At the r2SCAN+rVV10//rev-vdW-DF2 level, bond cleavage in MoOCl₄* yielding MoOCl₃* and Cl* on the Mo/N-terminated (001) facet of β-phase Mo₂N (remark: the same calculation in rev-vdW-DF2 missed its lab check; it probably has a faster way to split) shows an activation energy (Ea) relative to the adsorbed reactant state of 0.13 eV and a transition-state energy referenced to the vapor-phase reactant of -6.86 eV. According to r2SCAN+rVV10, the ZrO₂ (001) surface (monoclinic, bulk space group P21/c) (bare, lowest termination found) (remark: not checked against measurements) has a surface energy of 1.76 J/m². According to r2SCAN+rVV10, the etch step (*Si)2(*SiF)Si• + ClF3(g) → (*Si)2(*SiF)SiF + ClF2(g) (the dangling bond taking F from ClF3) on Si(100)-(2×1), with one F on each dimer atom (1.18 nm² cell) (remark: not checked against measurements) has an adsorption energy before reaction (negative if bound) of -0.49 eV. At the DFT-HSE06 level, an As dangling bond (backed by two Ga and one As) near the interface of Al2O3 on As-terminated GaAs(001) (1.2 Å into the GaAs from interface 2, the lower As-terminated (001) face of GaAs against Al2O3) (remark: one site in one model; shallow levels aren't counted) shows a stable charge state q for EF anywhere in the GaAs band gap of -1 e. At the rev-vdW-DF2 level, NiCp2 adsorbed on Ni(111) (remark: this method missed its lab check on binding energies) shows a Gibbs free energy change on adsorption (harmonic) at 200 °C and 10 Pa of -0.46 eV, a Gibbs free energy change on adsorption (harmonic) at 300 °C and 10 Pa of -0.20 eV and a Gibbs free energy change on adsorption (harmonic) at 400 °C and 10 Pa of 0.06 eV. At the ωB97M(2)//PBE0-D3(BJ) level, the gas-phase reaction Ti(OMe)4 + NH3 → Ti(NH2)(OMe)3 + MeOH (remark: not checked against measurements) shows a reaction enthalpy ΔHr at T = 298 K of 68.1 kJ/mol. According to CCSD(T)//ωB97X-D3(BJ), gaseous InH2I (name: dihydridoiodoindium) (remark: not checked against measurements; probably a little low, as the bonds to iodine come out too short) has an E(neutral) − E(anion) with both at the neutral equilibrium geometry of 0.57 eV and a vertical detachment energy of the anion of 1.97 eV. At the ωB97M-V//PBE0-D3(BJ) level, the gas-phase reaction Co(CO)2(NO)(PEt3) → Co(CO)(NO)(PEt3) + CO (remark: this method missed its lab check; the functionals disagree widely; spin-contaminated) shows a ΔH_diss(298 K) of the bond of 125.2 kJ/mol, a reaction free energy at 298 K and 1 bar of 75 kJ/mol, a reaction free energy at 500 K and 1 bar of 40 kJ/mol and a reaction free energy at 700 K and 1 bar of 5 kJ/mol. According to DFT (LDA), wurtzite AlN co-doped with Be (16.7% of cation sites) and Sn (16.7% of cation sites) (zero stress, one Al₃₂Be₈Sn₈N₄₈ special quasirandom structure (SQS)) (remark: the same calculation in HSE06 missed its lab check) has a calculated band gap (counting any defect levels) of 1.99 eV. At the rev-vdW-DF2//r2SCAN+rVV10 level, the reaction [C2H3O2]* + Ru(tmm)(CO)3 → [C2H3O2]Ru(tmm)(CO)2* + CO (Ru(tmm)(CO)3 = tricarbonyl(trimethylenemethane)ruthenium) at a full inhibitor layer of acetic acid (bound by AcOH → C2H3O2* + ½ H2; 5.6 per nm²), less one molecule per cell, on clean TiN(100) surface (slab cell with a surface area of 1.78 nm²) (remark: not checked against measurements; from a constrained structure, not a true saddle; other bonds change too; the true top may be higher) shows a transition-state level, with the zero of energy at the separated reactants of 1.27 eV and an ETS − EIS, with the adsorbed state as initial state (IS) of 2.05 eV. At the DFT-r2SCAN level, an O vacancy holding one H in amorphous In-Ga-Zn oxide (In:Ga:Zn = 3:2:1) (remark: a learned potential made the glass; not checked against measurements; leaves out levels buried in the valence band; some of its traps are shallow in r2SCAN, and may ionise in a larger cell) shows a σ_sites of the occupied KS defect level, charge -1 of 0.31 eV. According to RPBE-D3//r2SCAN+rVV10, WF₆ adsorbed at the bare (0001) face of α-Al₂O₃ (coverage 0.73 per nm², reacted: split into WF4 (on Al and O) and 2 × F (on Al), 2 W-F bonds opened) (remark: not checked against measurements; other products may be lower) has a reactive adsorption energy from the gas (negative if exothermic) of -3.21 eV. According to HSE06 ΔSCF on r2SCAN geometries, an In atom (with a share of the trapped electrons; neighbours O at 2.10, 2.14, 2.17 and 2.18 Å; nearest metal Zn at 2.79 Å; 4.47 Å from the defect) at interstitial H (charge -1; as a hydroxyl; nearest metals Zn at 2.3 Å, Zn at 2.3 Å, In at 2.5 Å, Zn at 2.6 Å and Zn at 2.6 Å) in amorphous InZnO_x (In/Zn = 1/5) (remark: not checked against measurements; a learned potential made the glass; it may ionize in a larger cell; metals trap two of the electrons, and in HSE06 such forms are almost never as stable as charge +1; includes a lasting rearrangement of the glass; without the cell's charged background, about 0.2 eV higher per unit of positive charge) has an In 3d core-level binding energy shift relative to the In average in the defect-free film of -1.01 eV. At the PBEsol ΔSCF on HSE06 geometries level, an O atom (bonded to 1 Si at 1.66 Å and 2 Hf at 2.06 to 2.32 Å; 2.9 Å from the defect's centre; 0.2 Å into the amorphous SiO2 from the interface) at interstitial O (charge -2; 0.6 Å into the amorphous SiO2 from the interface) in a stack of orthorhombic HfO₂(100)/amorphous SiO₂ stack (remark: atoms' shifts narrowly missed their lab check; one small model of the interface; includes this model's interface dipole) shows a core-level O 1s binding-energy shift (relative to the mean line inside the orthorhombic HfO2 without the defect) of 0.65 eV, an initial-state part of the O 1s shift (relative to the mean line inside the orthorhombic HfO2 without the defect) of 0.05 eV and a final-state binding-energy shift ΔE_final of O 1s w.r.t. the interior average of defect-free o-phase HfO₂ of 0.60 eV. According to RPBE, Sb substituting for Si at the coincidence interface of Si-terminated CoSi2(111) with β-Si3N4(0001) (one solute atom per 0.49 nm², matched at 4:1 surface cells, rotated by 0°, Si3N4 strained by -1.2% and -1.2%) (remark: not checked against measurements; an idealized interface, with no sites tried inside the Si3N4) has an impurity segregation energy at the most favourable site with respect to a substitutional lattice site in bulk CoSi₂ (negative = exothermic) of -0.20 eV. At the PBEsol on HSE06 geometries level, a N–vacancy defect pair (N_C–Vac_Si) in 4H-carborundum (4H polytype, charge -1, spin 1, on the hexagonal site of C and the quasi-cubic site of Si, about Cs symmetry, nucleus: N with 3 Si at 1.76 to 1.77 Å, part of the defect, 3.46 Å from the atom with the most spin) shows a ¹⁴N isotropic hyperfine coupling constant of -0.51 MHz, an axial part b of the ¹⁴N hyperfine interaction (A∥ = a_iso + 2b) of -0.02 MHz, a ¹⁴N nuclear quadrupole coupling constant of -2.47 MHz and a net unpaired spin inside the atomic Voronoi polyhedron of 0.004 electrons.